DFT results

With LAK on r²SCAN geometries, we obtain for an O atom (bonded to 1 Ga and 2 Zn at 1.83 to 1.96 Å) in underdense amorphous InGaZnO$_{4}$ of density 5.53 g/cm³ (undefected host, quenched structure no. 2) (remark: such values missed their lab check; a learned potential made the glass) a C_Q(¹⁷O) of 2.69 MHz. With HSE06 on r²SCAN geometries, we obtain for an O atom (bonded to 1 In and 3 Ga; 2.46 Å from the defect) at interstitial H (charge +1; as a hydroxyl; nearest metals Ga at 2.4 Å, Ga at 2.5 Å, Ga at 2.8 Å, Ga at 2.8 Å and In at 3.2 Å) in amorphous indium gallium zinc oxide with an atomic ratio of In:Ga:Zn = 2:3:1 (remark: such values missed their lab check; a learned potential made the glass) a C_Q(¹⁷O) of 2.37 MHz. With r2SCAN meta-GGA, we obtain for an O atom (bonded to 4 In; 2.72 Å from the defect) at interstitial H (charge -1; as H on metal; nearest metals Zn at 1.6 Å, In at 2.0 Å, In at 2.4 Å, Zn at 2.8 Å and Ga at 3.7 Å) in amorphous In-Ga-Zn oxide (In:Ga:Zn = 2:1:1) (remark: such values missed their lab check; a learned potential made the glass; usually not the lowest form at this charge; includes a lasting rearrangement of the glass) a C_Q(¹⁷O) of 1.70 MHz and a quadrupolar asymmetry of 0.21. With r²SCAN with semicore states, we obtain for an O atom (bonded to 1 In, 1 Ga and 2 Zn at 1.83 to 2.42 Å) in amorphous indium gallium zinc oxide with an atomic ratio of In:Ga:Zn = 3:1:2 (undefected host, quenched structure no. 6) (remark: such values missed their lab check; a learned potential made the glass; the sign means little, as η is near 1) a C_Q(¹⁷O) of 3.57 MHz. Calculations on an O atom (bonded to 2 In, 1 Ga and 1 Zn at 1.88 to 2.43 Å) in amorphous indium gallium zinc oxide with an atomic ratio of In:Ga:Zn = 4:2:3 (undefected host, quenched structure no. 2) with LAK on r²SCAN geometries (remark: such values missed their lab check; a learned potential made the glass; the sign means little, as η is near 1) yield a C_Q(¹⁷O) of 1.61 MHz. With HSE06 on r²SCAN geometries, we obtain for an O atom (bonded to 3 In and 1 Ga; 3.65 Å from the defect) at interstitial H (charge -1; as H on metal; nearest metals Ga at 1.7 Å, In at 2.0 Å, Ga at 2.7 Å, In at 3.3 Å and In at 3.3 Å) in amorphous In-Ga-O with In:Ga = 1:1 (remark: such values missed their lab check; a learned potential made the glass; usually not the lowest form at this charge) a C_Q(¹⁷O) of -3.23 MHz. Calculations on an O atom (bonded to 1 In and 2 Ga; 2.85 Å from the defect) at an O vacancy holding one H (charge +1; as H on metal; the missing O was bonded to 1 In and 2 Ga; nearest metals Ga at 2.1 Å, Ga at 2.5 Å, In at 3.1 Å, Ga at 3.2 Å and Ga at 3.6 Å) in amorphous In-Ga oxide (In:Ga = 2:1) with r2SCAN meta-GGA (remark: such values missed their lab check; a learned potential made the glass) yield a C_Q(¹⁷O) of 5.64 MHz and a quadrupolar asymmetry of 0.18. With r²SCAN with semicore states, we obtain for an O atom (bonded to 3 In and 1 Ga at 2.06 to 2.31 Å) in amorphous indium gallium zinc oxide with an atomic ratio of In:Ga:Zn = 2:2:1 (undefected host, quenched structure no. 5) (remark: such values missed their lab check; a learned potential made the glass) a C_Q(¹⁷O) of 1.60 MHz.